According to r2SCAN meta-GGA, Ca$_{3}$Sn$_{2}$O$_{7}$ (No. 36) has an incompressibility of 147 GPa.

According to r2SCAN meta-GGA, the (110) surface of Co2BeAl (Fm-3m) (no spin) has an E$_{vac}$ − E$_{F}$ of 4.82 eV.